Crystal	Space group	Case	Theory	Remark	Result
cubic diamond (C)	-	interstitial boron, net spin moment: 0 μB for charge +1, 1 μB for charge 0, metastable defect configuration for charge +1	HISS	this method missed its lab check	E(+/0) - E_VBM 1.33 eV; E_CBM - E(+/0) 4.69 eV
hexagonal Ti2AlN	P63/mmc	vacancy-assisted tin migration, occupying the Al lattice site, associated with a missing Al atom	optB86b-vdW on r2SCAN geometries	not checked against measurements; activation energies built on it missed their lab check	Em in the (001) plane 0.71 eV; energy of the highest solute–vacancy exchange transition state above the lowest-energy solute–vacancy pair 0.60 eV
amorphous Ga-Zn oxide (Ga:Zn = 5:1)	-	Ga atom (bonded to 4 O; 2.98 Å from the defect) at an O vacancy (charge +2; the missing O was bonded to 3 Ga; nearest metals Ga at 1.9 Å, Ga at 2.6 Å, Ga at 2.8 Å, Ga at 3.0 Å and Ga at 3.0 Å)	LAK on r2SCAN geometries	such values missed their lab check; a learned potential made the glass; includes a lasting rearrangement of the glass	C_Q (e²qQ/h) of ⁷¹Ga 18.4 MHz
bare β-Ga2O3(010)	-	ordered monolayer of the sulfonic acid C8H18O3S (R-SO3H → RSO3* + H*, R = octyl, H* on a surface anion), 4.37 molecules/nm², 3 per cell	optB88-vdW on rev-vdW-DF2 geometries	not checked against measurements; the uncoated surface has a lower, rebuilt form	reaction energy per molecule relative to the uncoated surface and gas-phase molecules (negative = favorable) -3.69 eV
amorphous oxide with a metal composition of In:Ga:Zn = 3:2:1	-	O atom (bonded to 1 In, 2 Ga and 1 Zn at 1.91 to 2.30 Å), non-defective cell, melt-quench realization 5	HSE06 on r2SCAN geometries	such values missed their lab check; a learned potential made the glass; the sign means little, as η is near 1	¹⁷O quadrupolar coupling constant C_Q -3.70 MHz
hexagonal GaN	-	complex of germanium substituting for gallium and manganese substituting for gallium, charge 0, spin 5/2, about C1 symmetry, nucleus: Ga with 4 N at 1.89 to 2.01 Å, 3.18 Å from the atom with the most spin	r2SCAN on HSE06 geometries	-	⁶⁹Ga quadrupolar coupling constant CQ 18.6 MHz; spin density integrated over the atom's Voronoi cell 0.012 electrons
solution-phase equilibrium C2H7NO + [Hg(C2H7NO)(H2O)3]²⁺ ⇌ [Hg(C2H7NO)2]²⁺ + 3 H2O (solvent: water)	-	ligand, in any protonation state: ethanolamine	ωB97M-V/SMD//B3LYP-D4 with no outer waters	this method missed its lab check; the method's mean absolute error on like measurements is 9.3 log units	log10 K_assoc at T = 25 °C 14.6; standard free energy of reaction (ΔG°_r, 25 °C) -83.2 kJ/mol
amorphous InGaZnO4 with 6.9 OH per nm²	-	band of the antisymmetric deformation of CH3 bonded to Si (4 modes per cell) at the reacting site before the step O-H* + O-SiMe2(NMe2)* → (O)2SiMe2* + HNMe2 (earlier: SiMe2(NMe2)2 binds at O-H and loses NMe2 as HNMe2), 1.2 nm² cell	r2SCAN+rVV10	such values missed their lab check in r2SCAN+rVV10; one small patch, and a learned potential made the glass	harmonic band position averaged over modes with intensities as weights 1442 cm⁻¹; ν̃_harm with H replaced by ²H 1039 cm⁻¹
H3PO4-induced splitting of Si(OSiH3)F2-OSiH3 (SiO2 model cluster) at its Si–O bond under aqueous conditions	-	6 extra explicit H2O, [etchant] = 1 M, associative pathway	r2SCAN-D4/SMD//B3LYP-D4	this method missed its lab check	ΔG(separated reactants → reactant complex) at 25 °C 25.9 kJ/mol; ΔG‡(TS1) relative to separated reactants (Si–O formation + 2 H transfers, 25 °C) 48.6 kJ/mol; ΔG(INT1, adduct) at 25 °C relative to separated reactants 29.2 kJ/mol; Gibbs free energy of TS2 (3 H transfers) relative to the separated reactants at 25 °C 52.1 kJ/mol; free energy of intermediate 2 (an adduct) with respect to the isolated reactants at 25 °C 59.3 kJ/mol; Gibbs free energy of TS3 (Si-O bond cleavage) relative to the separated reactants at 25 °C 62.4 kJ/mol
tetragonal TaAs	I41md	free-standing (001) nanofilm (thickness 1.17 nm), asymmetric slab of 8 atomic layers, ordered F adlayer (8.4 atoms/nm²) on the Ta-terminated top surface, 300 K, transport along the higher-conductivity in-plane <100> direction	RPBE on rescaled r2SCAN geometries	not checked against measurements	G_ball/W 5.87 G₀/nm; ballistic electrical conductance divided by cross-section area 0.384 ×10¹⁵ S/m²; ballistic conductance per unit area relative to bulk 9.49; fraction of bulk conductivity at the same constant scattering time 7.41
ferroelectric orthorhombic HfO2	-	complex of carbon substituting for oxygen and silicon substituting for hafnium, charge +4, at a 4-fold site of O, C1 symmetry, local vibrational mode: the 2nd highest of 5, mainly a stretch of O-C	PBEsol at r2SCAN's lattice	its lab check passed, but had no case like this	vibrational frequency in the harmonic approximation 1384 cm⁻¹
isolated Mn adatom on the (101) surface of α-cristobalite SiO2 carrying 4.9 F atoms per nm²	-	without surface reaction	r2SCAN+rVV10	this method missed its lab check	adsorption energy relative to the isolated gas-phase atom (positive = exothermic) 0.15 eV
diamond cubic Si	-	complex of substitutional zinc and interstitial silicon, spin-polarized, total moment 0 μB at charge state +2 and 1 μB at charge state +1	DFT-HSE06	it has rearranged away from the named sites; such barriers missed their lab check, and real ones can be far lower	classical hole capture barrier at charge +1 from the configuration coordinate diagram 1.85 eV; non-radiative hole-capture barrier by Marcus theory, starting from charge state +1 2.19 eV
vapor-phase reaction of the amidinate Rh(Me-amd)(CO)2 with CH4 yielding RhH(Me-amd)(CH3)(CO)2	-	Me-amd: N,N'-dimethylacetamidinate	ωB97M-V//ωB97X-D3(BJ)	this method missed its lab check on transition metals' reaction enthalpies	heat of reaction ΔH at 298 K 99.9 kJ/mol; reaction Gibbs free energy (T = 100 °C, p = 1 bar) 150.1 kJ/mol; reaction Gibbs free energy (T = 200 °C, p = 1 bar) 164.0 kJ/mol; reaction Gibbs free energy (T = 300 °C, p = 1 bar) 177.6 kJ/mol; reaction Gibbs free energy (T = 400 °C, p = 1 bar) 191.1 kJ/mol
NH3 on Cp-precovered Rh(211) (1.7 Cp/nm²)	-	slab cell with a surface area of 1.78 nm²	rev-vdW-DF2	the search may have missed a lower arrangement of the layer	net Bader charge of the adsorbate 0.15 e; work function change upon adsorption, ΔΦ -0.33 eV; wavenumber of the stiffest harmonic adsorbate mode 3454 cm⁻¹
H3PO4-induced splitting of MoO2(OH)-OMoO2OH (MoO3 model cluster) at its Mo–O bond under aqueous conditions	-	extra explicit waters: 2, etchant: 1 M, path: new group binds to the metal first	ωB97M-V/SMD//B3LYP-D4	this method missed its lab check; a lower path may exist; the metal has fewer neighbors than in many solids, so may react far more easily than its film; the metal may hold too few waters; ωB97M-V's barriers on metals are below measured ones; forms with a further bridge, which can be much lower, were left out	gas-phase electronic contribution to ΔG‡ at 25 °C 48.4 kJ/mol; continuum solvation contribution to ΔG‡ at 25 °C 3.9 kJ/mol; ΔZPE‡ at 25 °C -11.5 kJ/mol; thermal enthalpy term ΔH‡_therm of the Gibbs energy of activation at 25 °C 2.7 kJ/mol; entropic contribution (−TΔS‡) to the Gibbs free energy of activation at 25 °C -8.9 kJ/mol
Mn substituting for Co at the Σ9 (221)[1-10] symmetric tilt grain boundary in fluorite CoSi2	-	one solute atom per 1.27 nm²	DFT-PBEsol	not checked against measurements; a lower, rearranged form isn't counted; the fracture surfaces are metastable	Rice-Wang strengthening energy per solute atom (positive = strengthening, negative = embrittling), solute left at its as-cleaved site 0.56 eV
Si2Cl6* → SiCl2SiCl3* + Cl* on CoSi(100) (Co/Si-terminated) with 1.3 nm⁻² of preadsorbed N,N'-diisopropylacetamidinate	-	1.56 nm² cell, iPr-amd: N,N'-diisopropylacetamidinate	rev-vdW-DF2	this method missed its lab check on clean surfaces' barriers; the clean surface's cell may differ in width	transition-state energy relative to that on the clean surface, both referenced to the gas phase 0.31 eV
gas-phase ligand exchange between ReF6 and AlI3 to form ReF5I and AlFI2	-	-	ωB97X-D3(BJ)	-	transition-state entropy at 298 K and 1 bar (relative to the separated reactants, doublet path, step 1 of 2) -173.0 J/(mol K); zero-point contribution to the transition-state enthalpy (relative to the separated reactants, doublet path, step 1 of 2) 5.8 kJ/mol
wurtzite AlN	P63mc	Pd on Al's site, charge +2, spin 1/2, about Cs symmetry, nucleus: N with 3 Al at 1.90 to 1.95 Å and 1 Pd at 1.98 Å, 1.98 Å from the atom with the most spin, mean of 2 alike	DFT-HSE06	-	p contribution to the site's PAW-sphere spin magnetisation 0.172 electrons
α-Al2O3(1-102) (initially bare) at a coverage of 6.6 HBr/nm²	-	reaction HBr(g) → HBr(surface, split or whole), 1.22 nm² slab cell	RPBE//r2SCAN+rVV10	not checked against measurements; a rebuilt layer, which a real surface needn't reach	average reaction energy from zero to this coverage -0.99 eV; incremental reaction energy, averaged from 4.1 per nm² up to this coverage -0.41 eV
4H-SiC	P63mc	vanadium (V, which isn't a vacancy) on Si's site next to interstitial H, 4H polytype, charge -1, spin 1/2, on the hexagonal site of Si, about Cs symmetry, nucleus: V with 1 H at 1.66 Å and 4 C at 1.97 to 2.07 Å, part of the defect and with the most spin	PBEsol on HSE06 geometries	not checked against measurements; a mean over unlike nuclei or directions; the sign means little, as η is near 1	⁵¹V nuclear quadrupole coupling constant (NQCC) 9.10 MHz
WSe2	-	knocked-on selenium atom, 2H stacking, PKA with 3 bonded W, 150-atom cell, 0 K, lattice from r2SCAN+rVV10, launched along [-1 0.24 0.76 0.03] (38° from a bonded neighbour), path 1.0 Å from the Se atom 3.1 Å in front, one trajectory with 27.1 eV recoil energy	DFT-r2SCAN	not checked against measurements	maximum potential energy along the trajectory relative to the perfect crystal 20.35 eV
uncovered (0001) face of ruthenium	-	C atom (bonded to 3 H and Al) of intact adsorbed AlMeCl2, areal coverage of 0.99 per square nanometer	r2SCAN ΔSCF on r2SCAN+rVV10 geometries	not checked against measurements; at best metastable, as a reacted form is lower	core-level C 1s binding-energy shift (relative to C bonded to 3 H and Al in gaseous AlMeCl2, after adding the adsorbate-free surface's work function) -2.47 eV; initial-state part of the C 1s shift (relative to C bonded to 3 H and Al in gaseous AlMeCl2, after adding the adsorbate-free surface's work function) -0.42 eV; final-state (screening) part of the C 1s shift (relative to C bonded to 3 H and Al in gaseous AlMeCl2, after adding the adsorbate-free surface's work function) -2.05 eV
2×1-reconstructed Ge(001), otherwise H-terminated	-	reaction SiHCl3(g) → SiHCl2* + Cl* (dissociative adsorption; SiHCl2 goes to the Ge atom and Cl to the Sn atom) at neighbouring atoms of two dimers in one row (bare Ge and bare Sn), in-plane supercell area 2.56 nm²	HSE06-D3(BJ)//r2SCAN+rVV10	r2SCAN+rVV10 missed its lab check on barriers	Ea (relative to the adsorbed state) 0.45 eV; ΔETS with reactants at infinite separation as reference -0.24 eV; reverse barrier height Eb,rev 1.65 eV; energetic span of the reaction path (largest rise from any state to a later one) 0.45 eV
In_2 on clean RuO2(110)	-	lowest-energy flat-lying configuration	DFT-PBEsol	the slab's magnetism may be an artefact	d_min(In-In) in the cluster 3.63 Å; nearest-neighbor distance to a surface O atom 2.13 Å; Bader net charge on the supported cluster (positive = electron-deficient) 1.46 e; sum of the Hirshfeld spin moments of the cluster atoms 0.0 μ_B; cluster adhesion energy referenced to the unrelaxed gas-phase cluster in its supported shape (positive means bound) 4.96 eV
layered hexagonal (held flat) Al0.75Sc0.25N with Zn on 4.17% of the cation sites and Si on 4.17% of the cation sites	-	stress-free, one quasi-random Al32Sc12Si2Zn2N48 cell	r2SCAN+rVV10	-	ECN(Al) 4.6; average bond length of Al 1.964 Å; ECN(Si) 4.3; average bond length of Si 1.839 Å; ECN(Sc) 4.9; average bond length of Sc 2.106 Å
a Ge dangling bond (backed by three Ge) near the interface of GeO2 on Ge(001)	-	1.5 Å into the Ge from interface 2, total charge -1, reaction: Ge-H + H in a bond of the channel → bare Ge + H2	HISS + transition-state theory with a kT/h prefactor	one path at one site in one model; the bonds that change differ from those named; may include a change elsewhere in the stack; the products have a lower arrangement; not checked against measurements	log10 of the reverse-reaction rate per second with zero-point vibrational energy correction, 125 °C -5.3; log10 of the reverse-reaction rate per second with zero-point vibrational energy correction, 400 °C 2.4
adsorbed AlI3 on CoAl(110) (mixed Al/Co termination, Cl precoverage 6.6 nm⁻²)	-	slab cell with a surface area of 0.91 nm²	RPBE//rev-vdW-DF2	the same calculation in rev-vdW-DF2 missed its lab check on clean surfaces; the layer rearranges into a higher form than its reference, and a lower one may exist	adsorbate binding energy (negative = attractive) 0.30 eV
amorphous ternary oxide containing indium and zinc in a mole ratio of 2 to 1	-	Zn atom (neighbours O at 1.93, 1.99, 1.99 and 2.06 Å; nearest metal Zn at 2.92 Å; 2.44 Å from the defect) at interstitial H (charge +1; as a hydroxyl; nearest metals Zn at 2.4 Å, Zn at 2.6 Å, In at 2.7 Å, In at 2.9 Å and In at 2.9 Å)	HSE06 on r2SCAN geometries	such values missed their lab check; a learned potential made the glass; the sign means little, as η is near 1	⁶⁷Zn quadrupole coupling constant (C_Q) -24.7 MHz; asymmetry parameter of the nuclear quadrupole interaction 0.93
amorphous ternary oxide containing indium and gallium in a mole ratio of 1 to 1	-	O atom (neighbours Ga at 1.84 Å (which has 4 O), In at 2.03 Å (6 O), In at 2.08 Å (5 O); 2.5 Å from the defect) at interstitial H (charge -1; as H on metal; nearest metals In at 1.8 Å, In at 2.2 Å, In at 2.5 Å, Ga at 3.0 Å and Ga at 3.2 Å)	HSE06 ΔSCF on r2SCAN geometries	not checked against measurements; a learned potential made the glass; usually not the lowest form at this charge; without the cell's charged background, about 0.2 eV higher per unit of positive charge	O 1s core-level binding energy shift relative to the O average in the defect-free film 0.10 eV
the aqueous cleavage of the Si-N bond of SiF2-NH in the ring SiF2NH(SiH2NH)3 (a cluster model of silicon nitride) by acid hydrolysis with H3O⁺	-	3 further explicit waters, etchant at 1 mol/L, associative path	ωB97M-V/C-PCM//B3LYP-D4	this method missed its lab check	ΔG(separated reactants → reactant complex) at 25 °C 31.9 kJ/mol; activation free energy from the separated reactants to the first transition state (Si–O bond formation) at 25 °C 48.1 kJ/mol; ΔG(INT1, adduct) at 25 °C relative to separated reactants 19.6 kJ/mol; free energy of intermediate 2 (an adduct) with respect to the isolated reactants at 25 °C 8.2 kJ/mol; Gibbs free energy of TS3 (Si-N bond cleavage) relative to the separated reactants at 25 °C 24.3 kJ/mol; Gibbs free energy of the product complex relative to the separated reactants at 25 °C -51.8 kJ/mol